Computed values

Formula; Space group; Case; Functional; Remark; Result; expt.
C5 Hf1 Ta4; Immm, no. 71; -0.5% uniaxial strain along [001]; PBE; -; average volume per atom 11 Å³ per atom; -
TiCuAl2; R3m; -; PET-OMat-S (machine-learned potential); -; formation energy per atom -0.1 eV atom⁻¹; -
S2 Ti1; -; 2D sheet; PBEsol; -; workfunction 5.7 eV; -
Co3 Cu1; C2/m, no. 12; -; BLYP; -; formation energy per atom 0.1 eV atom⁻¹; -
LiCaSb; P4/nmm; +3% biaxial strain in the (001) plane, other dimensions held; WC; -; "strain energy per atom 13.10 meV atom⁻¹; mean in-plane stress σ_∥ (positive = tensile) 2.626 GPa"; -
beta-MgCl₂; P-3m1, no. 164; +1.5% biaxial strain in the (0001) plane, other dimensions held; HSE06@PBE; -; theoretical band-gap energy 6.7 eV; unstrained MgCl2 (R-3m): band gap = 9.2 eV
ordered Mg₀.₅Zn₀.₅O; P-3m1, no. 164; +2.4% uniaxial strain along [11-20]; WC; -; electron effective mass m* 0.30 m_e; -
As3 Ga2 In3 Sb2; R3m, no. 160; -; SevenNet-0 (machine-learned potential); -; bulk modulus 42 GPa; -
Ga2 In1 N3; R3, no. 146; +2.4% biaxial strain in the (0001) plane, other dimensions held; PBE0@PBE; -; theoretical E_g (direct) 2.141 eV; -
B2NAs; P-4m2; -0.5% biaxial strain in the (110) plane; HSE06; -; theoretical E_g (direct) 0.877 eV; -
SnTiO2Se; Pmm2; -; LDA; doubtful; "mass density 5.666 g cm⁻³; mean nearest-neighbour (NN) spacing 2.114 Å; a 3.689 Å; c-axis length 4.381 Å"; -
Br1 Cl3 Cs2 Rb2; P4mm, no. 99; +0.8% biaxial strain in the (100) plane; PBE; -; low-frequency dielectric constant 11; -
Pt3Au; Pm-3m; -; PET-OMat-S (machine-learned potential); -; average volume per atom 16 Å³ per atom; -
Co4 Ti1 W1; F-43m, no. 216; -; PET-OMat-S (machine-learned potential); -; lowest zone-centre optic mode frequency (negative when imaginary) -82.48 cm-1; -
B1 Ga1 N1 P1; P-6m2, no. 187; on the lattice of AlBNP; LDA; -; theoretical band-gap energy 0.6 eV; -
Bi1 Sb1 Se3; -; 2D sheet, +1.5% biaxial strain in its plane; PBEsol; without LO-TO splitting; top zone-centre optical mode 193 cm-1; -
Al1 As2 Bi2 Ga3; Cm, no. 8; -; PBE; -; "a 14.23 Å; cell parameter along the b axis 4.311 Å; c-axis length 7.483 Å; mass density 5.903 g cm⁻³; mean nearest-neighbour (NN) spacing 2.572 Å; lattice angle β of the conventional cell 99.90 deg"; -
I2 S1 Sb2 Se1; Pmn2₁, no. 31; -; PBE+D4; doubtful: it includes the strain energy of another functional's geometry; formation energy per atom -0.5 eV atom⁻¹; -
C3 Si6 Sn1; Cm, no. 8; at 3 GPa; PBEsol; -; "distance from carbon to the furthest atom in its first coordination sphere 1.916 Å; volume change -2.192 %"; -
Nd1 Pd2 Si2; I4/mmm, no. 139; -; WC; -; net magnetization 0.7 μB per atom; -
Al1 P1 S4; I222, no. 23; +2.4% biaxial strain in the (001) plane; HSE06; -; theoretical E_g (direct) 3.676 eV; -
BaSrTiRuO6; P4mm; -1.5% biaxial strain in the (110) plane; PBE; doubtful; net magnetization 0.0 μB per atom; -
ZrMoPt4Si6; Pm; -0.75% uniaxial strain along [001]; PET-OMat-S (machine-learned potential); -; average volume per atom 16 Å³ per atom; -
ordered TiGe₀.₅Si₁.₅; Amm2, no. 38; -; PBEsol; -; formation energy per atom -0.4 eV atom⁻¹; -
N2 Nb1 V1; P3m1, no. 156; -; PET-OMat-S (machine-learned potential); -; "VRH shear modulus G 30.17 GPa; E_VRH 86.49 GPa; elastic tensor component C11 244.8 GPa; elastic tensor component C12 188.7 GPa; elastic tensor component C13 200.4 GPa; elastic tensor component C33 294.9 GPa"; -
F4 Li1 Sc1; Cmmm, no. 65; at 1 GPa; PBEsol; -; average volume per atom 11 Å³ per atom; -
ordered ZnSe₀.₅Te₀.₅; P3m1, no. 156; -; PBEsol; -; average volume per atom 25 Å³ per atom; -
L10 FeNi; P4/mmm, no. 123; -; EAM (force field); without LO-TO splitting; top zone-centre optical mode 512 cm-1; -
Ni1 Pt3 Si4; Pm, no. 6; +1% biaxial strain in the (100) plane; PBE; -; "a 5.455 Å; cell parameter along the b axis 3.605 Å; c-axis length 6.007 Å; mass density 10.63 g cm⁻³; mean nearest-neighbour (NN) spacing 2.398 Å; minimum first-shell distance around Ni 2.377 Å"; -
Fe2 Mn1 Ni9; Cmmm, no. 65; +1.6% biaxial strain in the (001) plane, other dimensions held; PBEsol; -; "average DOS within approximately ±0.4 eV of the Fermi level 0.833 states/eV per atom; spin polarization near E_F -38.07 %; maximum site-projected spin moment 3.298 Bohr magnetons; strain energy per atom 7.638 meV atom⁻¹; mean in-plane stress σ_∥ (positive = tensile) 6.936 GPa"; -
ordered Zr₀.₅Ti₀.₅C; R-3m, no. 166; -; r²SCAN; -; lowest zone-centre optic mode frequency (negative when imaginary) 211.9 cm-1; -
Ge4 Ni2 Pd1 Pt1; Pm, no. 6; +1% biaxial strain in the (001) plane; PBE; -; "average DOS within approximately ±0.2 eV of the Fermi level 0.305 states/eV per atom; strain energy per atom 1.767 meV atom⁻¹; mean in-plane stress σ_∥ (positive = tensile) 1.835 GPa"; -